| crystal | system | theory | remark | minimum He ion energy needed to transfer the threshold recoil energy [eV] | minimum Ne ion energy needed to transfer the threshold recoil energy [eV] | minimum Ar ion energy needed to transfer the threshold recoil energy [eV] | minimum Kr ion energy needed to transfer the threshold recoil energy [eV] | minimum Xe ion energy needed to transfer the threshold recoil energy [eV] | threshold electron energy for knock-on ejection [keV] |
|---|---|---|---|---|---|---|---|---|---|
| tungsten (110) (clean starting surface, added hydrogen coverage 14.2 nm⁻²) | recoil ejection of H from the surface, kick along the outward normal to the H atom, which has 3 H-W bonds to the surface and is outermost, 0.85 nm² cell at 0 K | r²SCAN molecular dynamics | this method missed its lab check on differences between elements' cohesive energies; from the kinematics of one elastic head-on hit from behind, so not a sputtering threshold | 4.99 | 17.7 | 33.4 | 68.3 | 106 | 1.47 |
| bare (001)-oriented monoclinic ZrO2, reconstructed | recoil ejection of Zr from the surface, kick along the outward normal to the Zr atom, which has 5 Zr-O bonds to the surface and lies 0.92 Å below the highest atom, 1.07 nm² cell at 0 K | r²SCAN molecular dynamics | not checked against measurements; may be off, as the trajectory didn't conserve energy well; the free atom's calculated spin isn't the real one's; it passes close to another atom; from the kinematics of one elastic head-on hit from behind, so not a sputtering threshold | 75.9 | 20.6 | 14.4 | 12.2 | 12.6 | 373 |
| H-terminated Si(111) (one H per surface Si) after addition of 5.2 HF per nm² | recoil ejection of F from the surface, kick along the outward normal to the F atom, which has 1 F-Si bond to the surface and is outermost, 1.15 nm² cell at 0 K | r²SCAN molecular dynamics | this method missed its lab check on differences between elements' cohesive energies; from the kinematics of one elastic head-on hit from behind, so not a sputtering threshold | 14.8 | 8.52 | 9.74 | 14.1 | 19.3 | 69.0 |
| fluorinated rutile GeO2(110), with 5.6 terminal F and 5.6 bridging F per nm² | recoil ejection of F from the surface, kick along the outward normal to the F atom, which has 1 F-Ge bond to the surface and is outermost, 1.07 nm² cell at 0 K | r²SCAN molecular dynamics | not checked against measurements; from the kinematics of one elastic head-on hit from behind, so not a sputtering threshold | 9.17 | 5.28 | 6.03 | 8.75 | 11.9 | 43.8 |
| hydroxylated monoclinic HfO2(-111), with 2.3 terminal OH and 2.3 bridging OH per nm², then modified (OH replaced by F: 3.1 per nm²) | recoil ejection of F from the surface, kick along the outward normal to the F atom, which has 2 F-Hf bonds to the surface and lies 0.81 Å below the highest atom, 1.31 nm² cell at 0 K | r²SCAN molecular dynamics | not checked against measurements; it probably comes clear as an ion, and the cost of making it neutral is counted; from the kinematics of one elastic head-on hit from behind, so not a sputtering threshold | 13.6 | 7.80 | 8.92 | 12.9 | 17.6 | 63.5 |
| Ge(100)-(2×1) with one SH and one H on each dimer, all SH on the same side of the dimer row | recoil ejection of H from the surface, kick along the outward normal to the H atom, which has 1 H-S bond to the surface and is outermost, 1.28 nm² cell at 0 K | r²SCAN molecular dynamics | this method missed its lab check on differences between elements' cohesive energies; a weaker kick sends it skimming sideways, and might free it in the end; from the kinematics of one elastic head-on hit from behind, so not a sputtering threshold | 6.91 | 24.5 | 46.3 | 94.6 | 147 | 2.04 |
| Mo(110), with half a layer of O in threefold hollows (2×1) | recoil ejection of Mo from the surface, kick along the outward normal to the Mo atom, which has 10 Mo-Mo and 2 Mo-O bonds to the surface and lies 1.12 Å below the highest atom, 1.12 nm² cell at 0 K | r²SCAN molecular dynamics | this method missed its lab check on differences between elements' cohesive energies; it probably has to squeeze past another atom; from the kinematics of one elastic head-on hit from behind, so not a sputtering threshold | 75.1 | 20.1 | 13.9 | 11.6 | 11.8 | 371 |
| unterminated wurtzite-phase ZnO(10-10) | recoil ejection of Zn from the surface, kick along the outward normal to the Zn atom, which has 4 Zn-O bonds to the surface and lies 0.84 Å below the highest atom, 1.34 nm² cell at 0 K | r²SCAN molecular dynamics | not checked against measurements; it passes close to another atom; a weaker kick sends it skimming sideways, and might free it in the end; from the kinematics of one elastic head-on hit from behind, so not a sputtering threshold | 64.2 | 19.4 | 14.8 | 14.2 | 15.7 | 317 |